| Crystal | Space group | Case | Method | Remark | Result |
|---|---|---|---|---|---|
| Ru(0001), with a quarter layer of O in hcp hollows (2×2) | - | Cl atom (bonded to Hf, and to Ru of the surface; one of 2 alike) of intact adsorbed HfCp2Cl2, coverage 0.99 per nm² | r²SCAN+rVV10 | - | length of the Cl–Hf bond 2.70 Å; d(Cl–Ru_surf) 2.48 Å; z − z(top heavy atom of the adsorbate-free surface) 1.2 Å |
| OH-terminated a-WO₃ (4.1 OH/nm²) as a model for tungsten native oxide | - | inhibitor layer of pyridine (bound by pyridine + H* → C5H6N*), 1.46 nm² surface unit cell, packing density 0.7 molecules/nm² | r²SCAN+rVV10 | one patch of a glass that a learned potential made; this layer may not form | fractional surface coverage by the molecules' van der Waals spheres 0.23; largest pinhole diameter 7.7 Å; mean molecular height above the surface, measured to the topmost atom 1.7 Å |
| gaseous BiI | - | name: bismuth monoiodide | PBE0-D3(BJ)//ωB97X-D3(BJ) | not checked against measurements | vertical ionization energy 7.79 eV; adiabatic ionisation energy 7.81 eV |
| alpha-quartz silicon(IV) oxide | - | C on the Si site complexed with an interstitial Na atom, in the q = +1 charge state | DFT (r2SCAN) | - | net atomic charge from Bader analysis for one O atom 1.2 Å from the center of the defect -1.41 e; net atomic charge from Bader analysis for one O atom 1.3 Å from the center of the defect -1.40 e; net atomic charge from Bader analysis for one O atom 2.2 Å from the center of the defect -1.40 e; net atomic charge from Bader analysis for one O atom 2.6 Å from the center of the defect -1.40 e; net atomic charge from Bader analysis for one Si atom 2.6 Å from the center of the defect 3.25 e; net atomic charge from Bader analysis for one Si atom 2.9 Å from the center of the defect 3.26 e |
| Cu(111) (clean surface) | - | reaction Hf(NMe2)4 → C8H23HfN4* + H* (by C-H scission; Hf(NMe2)4 = tetrakis(dimethylamido)hafnium) at a full inhibitor layer of ethanol (bound by EtOH → C2H5O* + ½ H2; 4.7 per nm²), surface cell area 1.48 nm², p = 10 Pa | transition-state theory on r²SCAN+rVV10 | not checked against measurements; a product has no bond to the surface, and might desorb; assumes that the H is carried off; no saddle was found; the inhibitors move aside, over an unknown barrier; the products lie above the transition state; with estimated vibrations | log10 of the site-normalized net reaction rate in s⁻¹ at 150 °C, with competing channels neglected -14.1; log10 of the site-normalized net reaction rate in s⁻¹ at 250 °C, with competing channels neglected -12.4; log10 of the site-normalized net reaction rate in s⁻¹ at 350 °C, with competing channels neglected -11.2 |
| step AlH(CH₃)₂(ad) + [Co(tmeda)Cl₂](ad) → AlH(CH₃)₂Cl(ad) + [Co(tmeda)Cl](ad) at the Al/Co-terminated (110) face of CoAl | - | tmeda: tetramethylethylenediamine | harmonic transition-state theory on r²SCAN+rVV10//rev-vdW-DF2 | the same calculation in rev-vdW-DF2 missed its lab check on barriers; the energy of spin polarization is rev-vdW-DF2's; may be too high, as its change with spin is borrowed; only an estimate, as no saddle converged; the slab's lower magnetic state isn't used; further bonds break past the saddle | common logarithm of the rate constant of the forward reaction in s⁻¹ per site, at 200 °C and unit coverages 9.1; common logarithm of the rate constant of the forward reaction in s⁻¹ per site, at 300 °C and unit coverages 9.3; common logarithm of the rate constant of the forward reaction in s⁻¹ per site, at 400 °C and unit coverages 9.5; base-10 logarithm of the per-site reverse rate constant in s⁻¹ at 300 °C and unit coverages 4.8 |
| vacuum-separated ZrO₂ (101) slab containing 12 cation planes and constructed from the nonpolar orthorhombic structure (space group Pbcn) | - | clean slab, indexed to a 5.0 × 5.6 × 5.2 Å bulk cell | one-shot HSE06 on r²SCAN+rVV10 orbitals and geometries | not checked against measurements; the Pbcn crystal isn't quite a minimum; the film left that phase as it relaxed, and what it became depends on the search | slab energy in excess of the bulk crystal divided by the total area of both surfaces 1.109 J/m^2; energy with respect to the bulk monoclinic (P21/c) phase 342.4 meV per cation |
| the gas-phase dissociative electron attachment e⁻ + Mo(OH) → Mo + OH⁻ | - | - | r²SCAN-D4//ωB97X-D3(BJ) | not checked against measurements | thermochemical onset at 0 K 1.93 eV |
| bcc-Mo(110)/B/bcc-Mo(110) with an interfacial B areal density of 12.5 nm⁻² | - | sequence from the lowest layer up, close-packed atomic rows parallel to each other | DFT (PBEsol) | the same calculation in r2SCAN missed its lab check; an idealized interface | smallest work of separation among the possible fracture planes 5.47 J/m^2 |
| the gas-phase silylation Ni(CH2CHCH2)Cp + SiH4 → Ni(CH2CHCH2)(SiH3) + CpH | - | - | ωB97X-D3(BJ) | - | entropy of reaction at 298 K and 1 bar 50.4 J/(mol K); zero-point energy correction to the reaction enthalpy 4.1 kJ/mol |
| W | Im-3m | Si on W's site at the coherent twin boundary on (112) | PBEsol on r²SCAN geometries | not checked against measurements | segregation energy at the site closest to the fault plane (negative = bound) 0.019 eV; minimum segregation energy among sites near the fault, negative if attractive -0.311 eV |
| 4H-SiC | P63mc | Ga on Si's site next to a vacancy of C, on the hexagonal site of Si and the quasi-cubic site of C, net spin 0 μB at charge +1 and 1 μB at charge 0 | HISS | - | mass-weighted displacement ΔQ between charge states +1 and 0 1.42 amu^½ Å; maximum displacement of any atom between the q = +1 and q = 0 geometries 0.14 Å |
| the intrinsic stacking fault on (111) in a random zinc-blende InP0.75As0.25 alloy | - | without segregation | DFT (r2SCAN) | - | fault-normal expansion 0.018 Å |
| B4 zinc monoxide | - | N on the O site, charge -1, C3v symmetry, local vibrational mode: the highest of 3, 2-fold degenerate | RPBE at r²SCAN's lattice | its lab check passed, but had no case like this | harmonic frequency 642 cm⁻¹ |
| amorphous HfO₂ with 6.7 OH/nm² | - | reaction O-H* + HfCpCl3 → O-Hf(C5H5)Cl2* + HCl (HfCpCl3 = trichloro(cyclopentadienyl)hafnium) at a full inhibitor layer of bis(dimethylamino)dimethylsilane (bound by SiMe2(NMe2)2 + H* → SiC4H12N* + C2H7N; 1.7 per nm²), less one molecule per cell,, surface cell area 1.19 nm², p = 10 Pa | transition-state theory on optB88-vdW//r²SCAN+rVV10 | not checked against measurements; from a constrained structure, not a true saddle; one patch of a glass that a learned potential made; with estimated vibrations | lg(k/s⁻¹) for the reaction starting from the adsorbed state, 250 °C 9.4 |
| gaseous InBr3(CO)⁺ | - | doublet, cation of: tribromo(carbonyl)indium | ωB97X-D3(BJ) | - | widest angle at indium between In–Br and In–C bonds 103 ° |